in-plane diffusion of N in the Σ3 (111)/[1-10] symmetric tilt GB of BCC Ta was studied in RPBE (remark: the same calculation in r2SCAN missed its lab check), where its interstitial N migration energy along [1-10] equals 2.22 eV and its interstitial N migration energy along [11-2] equals 2.22 eV.